Calculated properties

(0001) face of alpha-quartz SiO2 bearing 9.7 geminal silanols per square nanometer, etch step (*O)2SiF2 + HBr(g) → (*O)SiBrF2 + *OH (HBr breaking the Si-O back bond), 1.44 nm² cell by rev-vdW-DF2//r2SCAN+rVV10 (remark: r2SCAN+rVV10 missed its lab check on barriers) → activation barrier (from the adsorbed state) 1.73 eV, transition-state energy (relative to the separated reactants) 1.24 eV, reverse barrier 0.56 eV
H-covered Si(001)-(2×1) with rebonded SB step edges, apart from the reacting sites, reaction GeH3C4H9(g) → GeH2C4H9* + H* (dissociative adsorption) at two neighbouring rebonded atoms at a step's foot (bare Si and bare Si), 4.73 nm² cell by r2SCAN+rVV10 (remark: this method missed its lab check on barriers; the saddle may be that of another motion) → activation barrier (from the adsorbed state) 0.15 eV, transition-state energy (relative to the separated reactants) -0.45 eV, reverse barrier 2.36 eV, overall barrier (largest rise from any state to a later one) 0.15 eV
OH-terminated amorphous Al2O3 (7.2 OH nm⁻²), reaction SiH4 → SiH3* + H*, 1.11 nm² cell by HSE06-D3(BJ)//r2SCAN+rVV10 (remark: r2SCAN+rVV10 missed its lab check on barriers; includes a surface proton's move; one patch of a glass that a learned potential made; the slab has a lower form) → activation barrier (from the adsorbed state) 0.98 eV
clean molybdenum (110) surface, reaction Ti(NMe2)4 → Ti(NMe2)3* + NMe2* (Ti(NMe2)4 = tetrakis(dimethylamido)titanium), 1.12 nm² cell by r2SCAN+rVV10 (remark: this method missed its lab check on barriers) → activation barrier (from the adsorbed state) 0.49 eV, transition-state energy (relative to the separated reactants) -3.04 eV
H-covered Si0.5Ge0.5(001)-2×1, strained to the lattice of Si (−2.0%), reaction SiH2(g) + H* → SiH3* (insertion in a surface bond) at a surface Si atom, 2.36 nm² cell by r2SCAN+rVV10 (remark: not checked against measurements; no saddle was found; one random arrangement of the alloy) → activation barrier (from the start of the path) 0.00 eV
4H-SiC(000-1) slab with the remaining surface sites capped by H atoms, reaction H(g) + SiH2Cl* → SiH2* + HCl(g) (abstraction by a radical) at a surface C atom, a neighbouring C bears H, 0.98 nm² cell by HSE06-D3(BJ)//r2SCAN+rVV10 with a ωB97M-V cluster correction (remark: r2SCAN+rVV10 missed its lab check on barriers) → activation barrier (from the adsorbed state) 0.83 eV, transition-state energy (relative to the separated reactants) 0.82 eV, reverse barrier (from the adsorbed products) 0.62 eV, overall barrier (largest rise from any state to a later one, desorption included) 0.83 eV
otherwise H-covered diamond(001)-2×1, reaction CH3* → CH2* + H* (decomposition of an adsorbed fragment; the group's H moves to a surface C atom that is bonded to its site) at the two atoms of one dimer (C-CH3 and bare C), 1.01 nm² cell by rev-vdW-DF2//r2SCAN+rVV10 (remark: r2SCAN+rVV10 missed its lab check on barriers) → activation barrier 1.46 eV, reverse barrier 1.71 eV
OH-terminated amorphous TiO2 (4.1 OH nm⁻²), reaction C5H7O2* + H* → Hacac at a full inhibitor layer of acetylacetone (enol) (bound by Hacac + OH* → C5H7O2* + H2O; 2.0 per nm²), 1.46 nm² cell by HSE06-D3(BJ)//r2SCAN+rVV10 (remark: r2SCAN+rVV10 missed its lab check on layers' densities and losses; a higher saddle may lie on the way; one patch of a glass that a learned potential made) → activation barrier 0.39 eV
otherwise clean GaN(11-20), reaction H2O(g) + H* → OH* + H2(g) (exchange with a surface group; the molecule's H atom bonds to the surface group's H atom, and the rest of the molecule stays on the surface) at a surface Ga atom, 1.14 nm² cell by r2SCAN+rVV10 (remark: not checked against measurements; the barrier may be largely the molecule's release from another site) → activation barrier (from the adsorbed state) 1.83 eV, transition-state energy (relative to the separated reactants) 0.05 eV, reverse barrier (from the adsorbed products) 0.79 eV
H-covered Ge(110), reaction AsH3(g) + H* → AsH2* + H2(g) (exchange with a surface group; the two bonds swap partners) at a surface Ge atom, 1.36 nm² cell by RPBE//r2SCAN+rVV10 (remark: not checked against measurements) → activation barrier (from the adsorbed state) 1.87 eV, transition-state energy (relative to the separated reactants) 1.95 eV, reverse barrier (from the adsorbed products) 2.11 eV, overall barrier (largest rise from any state to a later one, desorption included) 1.95 eV
TiN(111), with a full layer of O in the places of the next N, and H on one O in three, reaction O-H* + MoCl5 → O-MoCl4* + HCl at a full inhibitor layer of trimethoxy(propyl)silane (bound by Si(nPr)(OMe)3 + H* → SiC5H13O2* + CH4O; 1.8 per nm²), less one molecule per cell,, 1.62 nm² cell by r2SCAN+rVV10 (remark: not checked against measurements; the adsorbed precursor is ionized, so this holds only at about one per cell) → activation barrier (from the adsorbed state) 0.62 eV
amorphous Si3N4 with 4.3 NH2 and 4.3 NH per nm², reaction CF3C2H4SH → C3H4F3S* + H* (by S-H scission, opening one of the surface's Si-N bonds), 1.16 nm² cell by HSE06-D3(BJ)//r2SCAN+rVV10 (remark: r2SCAN+rVV10 missed its lab check on barriers; its edge-sharing tetrahedra may be unusually reactive; one patch of a glass that a learned potential made; the slab has a lower form) → activation barrier (from the adsorbed state) 0.77 eV, transition-state energy (relative to the separated reactants) -0.09 eV